DFT results

Q: What does HSE06 ΔSCF give for a Hf atom (bonded to 6 O at 1.92 to 2.23 Å; 3.0 Å from the defect's centre; 5.9 Å into the amorphous HfO2 from the interface) at interstitial H (charge +1; 4.7 Å into the amorphous HfO2 from the interface) in a stack of a-HfO2/a-Al2O3 stack (remark: atoms' shifts narrowly missed their lab check; one small model of the interface; the frozen core made Hf's shifts 21% too large in test molecules)?
A: The Hf 4f binding energy shift with respect to the same atom without the defect is 0.16 eV.